DFT results

Task: estimate the optB88-vdW//rev-vdW-DF2 result for adsorbed AlCl on the (211) surface of rhodium (1.07 nm² surface supercell) (remark: not checked against measurements; at best metastable in rev-vdW-DF2).
Answer: mean adsorption energy per adsorbate (negative if bound) (5.6 per nm²) -3.76 eV and mean adsorption energy per adsorbate (negative if bound) (14.1 per nm²) -2.91 eV

Q: What does RPBE//rev-vdW-DF2 give for adsorbed CO on the (110) surface of molybdenum (1.12 nm² surface supercell) (remark: a forced packing, past saturation)?
A: The mean adsorption energy per adsorbate (negative if bound) (17.8 per nm²) is -0.23 eV.